First-principles data

scandium sesquisulfide (space group P$\bar{3}$m1, No. 164), ultrathin sheet, thickness of 2 layers by HSE06+D3 => ⟨d$_{NN}$⟩ 2.519 angstrom, distance between the outermost atomic planes 14.93 angstrom, mean interlayer spacing ⟨d⟩ 9.105 angstrom
Hf$_{8}$Ga$_{2}$C$_{3}$N$_{3}$ (space group P$\bar{3}$m1, No. 164), neutral nitrogen vacancy (V$_\text{N}$) (site 2 of 2), supercell size: 48 atoms by BLYP => density of states within about 0.4 eV of the Fermi energy 0.310 states/eV per atom
Nb$_{2}$Si(101) surface (space group I4/mcm, No. 140), 7.8 Å slab by HSE06 (remark: doubtful: it includes the strain energy of another functional's geometry) => γ$_{surf}$ 2.59 J/m²
CrIr$_{2}$, (001) surface slab, ~8 Å thick ({0001} of the parent hexagonal lattice), outermost Ir replaced by Au by r2SCAN => calculated VBM–CBM gap 0.00 eV
Cd$_{4}$S$_{2}$TeSe (space group I$\bar{4}$, No. 82) by PBEsol => bulk modulus B$_{0}$ 54 GPa
Ta$_{7}$VCr$_{2}$Mn$_{2}$ (space group I4mm, No. 107) by PET-OMat-S (machine-learned potential) => atomic volume 15.5 Å^3/atom
CoAl$_{6}$Si$_{2}$ (space group P31m, No. 157), silicon-site germanium (Ge$_\text{Si}$), substituted fraction x = 1/12 by HSE06 => ΔE$_{sub}$ -0.03 eV
Tl$_{2}$MnCl$_{2}$Br$_{4}$ (space group I4/mmm, No. 139), neutral native chlorine interstitial (Cl$_\text{i}$), supercell size: 36 atoms by HSE06 => largest local spin magnetic moment μ$_{spin}$ 3.595 μB